Simulation summary

compound; space group; case; method; remark; result; observed
Ga5In2N7; I-4m2; +1.6% biaxial strain in the (001) plane, other dimensions held; GGA-PBEsol; -; "strain energy per atom 6.933 meV per atom; avg. in-plane stress (+ = tension) 5.543 GPa"; -
ordered Ba0.5Sr0.5MoO3; P4/mmm; -; GGA-PBE; doubtful; density of electronic states g(E) within roughly 0.2 eV on either side of the Fermi level 0.384 states/eV per atom; -
Ge2Bi2Te5; R3m; +1% biaxial strain in the (0001) plane, other dimensions held; rev-vdW-DF2; -; "average nearest-neighbour interatomic distance 3.001 Å; minimum first-shell coordination distance d_min of Te 2.862 Å; maximum distance from Te to its first-shell neighbors 3.300 Å"; -
Cd3Se2Te; Immm; -; WC; -; calculated Eg 0.00 eV; -
PrMn3C2; P6/mmm; on the lattice of PrRu3C2; GGA-PBE; -; total magnetic moment per atom 0.89 μB per atom; -
ZnPbTe2; P-4m2; on the lattice of HgZnTe2; PET-MAD-S 1.6+D3(BJ) (machine-learned potential); without LO-TO splitting; highest Γ-point phonon frequency 220 1/cm; -
ordered K0.5Na0.5ZnF3; Fm-3m; +3% uniaxial strain along [001]; HSE06@PBE; -; calculated minimum direct band gap 5.765 eV; -
PtV3; Pm-3n; on the lattice of V3Co; GGA-PBE; -; "average nearest-neighbour interatomic distance 2.392 Å; mean Pt-site bond distance (CN = 12) 2.598 Å"; -
Fe3Mn; Pmm2; -; GGA-PBEsol; -; minimum optical phonon frequency ω_min at the Γ point (imaginary modes negative) 167.7 1/cm; -
InSc2YN4; I4/mmm; -; PET-OMAD-S (machine-learned potential); -; "elastic stiffness c44 117.1 GPa; Voigt-Reuss-Hill Poisson ratio ν_VRH 0.237; polycrystalline longitudinal sound velocity 7.589 km s⁻¹; polycrystalline shear wave velocity 4.457 km s⁻¹; Debye temperature (elastic) 636.2 K"; -
ordered Mg0.5Cd0.25Zn0.25O; P4/mmm; -; r²SCAN; without LO-TO splitting; highest Γ-point phonon frequency 572 1/cm; -
GaF3; R-3c; -; SCAN; -; calculated Eg 6.06 eV; band gap = 9.6 eV (rhombohedral)